Calculated properties

1. Zn2GaAl3O8 (R-3m): PBE0@PBE calculated smallest direct gap 6.235 eV
2. silicon dioxide (#139), -3% axial strain in the [100] direction: PET-OMAD-S (machine-learned potential) energy relative to the unstrained cell 0.350 meV/atom, uniaxial stress, positive in tension -0.403 GPa
3. Al4Se3S (#156): PBE+D3(BJ) elastic constant C13 9.63 GPa, elastic constant C33 35.63 GPa, elastic constant C44 8.92 GPa
4. SnSiO4 (#82): PBE0@PBE calculated smallest direct gap 5.945 eV
5. CoCuIn (P3m1): r2SCAN (remark: doubtful: it includes the strain energy of another functional's geometry) formation energy 0.26 eV/atom
6. NbFePb2O6 (#123), under biaxial strain of +1.2% in the (001) plane: PBE (remark: not the ground state) volume 13.2 Å³/atom
7. AlGaP2 (#156): GFN1-xTB (tight binding) lowest optical phonon at the zone centre (negative if imaginary) 63.24 cm⁻¹
8. LiHF2 (R-3m): PBEsol (remark: without LO-TO splitting) highest zone-center phonon 1774 cm-1
9. Fe17Sc2C3 (#166), -1.2% axial strain in the [0001] direction: revPBE magnetic moment 1.28 μB/atom
10. Al2GaSb3 (#44), -1% axial strain in the [010] direction: AM05 hole mass (harmonic mean over directions) 0.116 m_e
11. Y2AlBN4 (Cm), at 7.5 GPa: PBE0@PBE calculated smallest direct gap 4.112 eV
12. TaSiCSn (#156): PET-MAD-S 1.6 (machine-learned potential) volume 16.7 Å³/atom